First-principles data

c-In₂O₃, complex of an interstitial hydrogen atom and a carbon atom occupying an oxygen lattice site (Hᵢ–C(O)), μ_tot(q = +3) = 0 μB, μ_tot(q = +2) = 1 μB, q = +3 in a metastable atomic configuration by r²SCAN (remark: it has rearranged away from the named sites; one charge is never the lowest (negative U); the host also self-traps holes; such barriers missed their lab check, and real ones can be far lower) => classical hole capture barrier at charge +2 from the configuration coordinate diagram 0.06 eV
beta-Ga₂O₃, sulfur atom occupying an oxygen lattice site (S(O)), 3-fold Ga-coordinated O site, mean distance 1.91 Å, total magnetic moment 0 μB for q = +2 and 1 μB for q = +1 by HISS (remark: a lower electronic state was found; one charge is never the lowest (negative U); one vibration describes it poorly; from an extrapolated curve; such barriers missed their lab check, and real ones can be far lower) => classical electron capture barrier at charge +2 from the configuration coordinate diagram 0.01 eV, Marcus barrier for conduction-band electron capture by the +2 charge state 0.02 eV
alpha-quartz SiO₂ in P3₂21, technetium atom occupying a silicon lattice site (Tc(Si)), μ_tot(q = -2) = 3 μB, μ_tot(q = -3) = 4 μB, q = -2 in a metastable atomic configuration by HISS (remark: an unsure charge correction; such barriers missed their lab check, and real ones can be far lower) => classical electron capture barrier at charge -2 from the configuration coordinate diagram 0.03 eV, Marcus barrier for conduction-band electron capture by the -2 charge state 0.03 eV
monoclinic ZrO₂, selenium atom occupying an oxygen lattice site (Se(O)), O sublattice position coordinated by 3 Zr atoms, mean separation 2.09 Å, total spin magnetization 0 μB (charge state +4), 1 μB (charge state +3), metastable state of the +4 defect by HSE (remark: it has rearranged away from the named sites; one charge is never the lowest (negative U); such barriers missed their lab check, and real ones can be far lower) => classical electron capture barrier at charge +4 from the configuration coordinate diagram 1.33 eV, Marcus barrier for conduction-band electron capture by the +4 charge state 0.25 eV
β-SiC, boron atom occupying a carbon lattice site (B(C)), μ_tot(q = 0) = 1 μB, μ_tot(q = -1) = 0 μB by HSE (remark: the carrier changes its orbital on the way; from an extrapolated curve; such barriers missed their lab check, and real ones can be far lower) => classical hole capture barrier at charge -1 from the configuration coordinate diagram 0.08 eV
rutile TiO₂, technetium atom occupying a titanium lattice site (Tc(Ti)), μ_tot(q = -2) = 3 μB, μ_tot(q = -3) = 4 μB by DD-r2SCAN (remark: depends on the cell's size; such barriers missed their lab check, and real ones can be far lower) => classical electron capture barrier at charge -2 from the configuration coordinate diagram 0.00 eV
wurtzite ZnO in P63mc, N on O's site next to a vacancy of Zn, net spin 1 μB at charge 0 and 2 μB at charge -1, in a metastable form at charge 0 by HISS (remark: one charge is never the lowest (negative U); may be a broken-symmetry spin state; from an extrapolated curve; such barriers missed their lab check, and real ones can be far lower) => classical electron capture barrier at charge 0 from the configuration coordinate diagram 0.26 eV, classical hole capture barrier at charge -1 from the configuration coordinate diagram 0.04 eV
theta-Al₂O₃, hafnium atom occupying an aluminum lattice site (Hf(Al)), 6-fold O-coordinated Al site, mean distance 1.93 Å, total magnetic moment 0 μB for q = +1 and 1 μB for q = 0 by r²SCAN (remark: from an extrapolated curve; such barriers missed their lab check, and real ones can be far lower) => classical electron capture barrier at charge +1 from the configuration coordinate diagram 0.07 eV, Marcus barrier for conduction-band electron capture by the +1 charge state 0.09 eV, Marcus-theory energy barrier to hole capture, initial charge 0 1.67 eV